Simulation summary

1. Al10MoNi (No. 149), -0.5% biaxial strain in the (0001) plane: rSCAN density of states within about 0.4 eV of the Fermi level 0.473 states/eV per atom
2. Al6WTi (No. 123): PBE lattice constant a 3.820 Å, lattice constant c 8.461 Å, density 5.294 g/cm³, mean distance to the nearest neighbour 2.701 Å, shortest distance from Ti to its first shell of neighbours 2.701 Å, longest distance from Ti to its first shell of neighbours 2.847 Å
3. Zn2SSe, sheet: PET-OMat-S (machine-learned potential) lowest optical phonon at the zone centre (negative if imaginary) -41.61 cm⁻¹
4. NaP (sodium monophosphide) (No. 123): SCAN density of states within about 0.2 eV of the Fermi level 0.259 states/eV per atom, mean Fermi velocity 11.38 10⁵ m/s
5. CdPtC2 (No. 129), at 15 GPa: revPBE density of states within about 0.2 eV of the Fermi level 0.070 states/eV per atom
6. Cs2S3 (Cmc21), +1% biaxial strain in the (010) plane: PBEsol lowest optical phonon at the zone centre (negative if imaginary) 30.79 cm⁻¹
7. Sn2Ge3Si3 (No. 156): PBEsol bulk modulus 67 GPa
8. SnPbK2H6 (No. 123): r2SCAN density of states within about 0.2 eV of the Fermi level 0.088 states/eV per atom
9. FeMoB2 (No. 26): PBEsol volume 9.1 Å³/atom
10. GaScO3 (No. 8): PBE energy of formation -2.60 eV/atom
11. Pb2ZrTiO6 (lead zirconate titanate 50/50) (No. 25): PBEsol volume 13.8 Å³/atom
12. Ni2Rh5Ir5B3 (No. 51): PBE lattice constant a 11.67 Å, lattice constant b 2.743 Å, lattice constant c 11.49 Å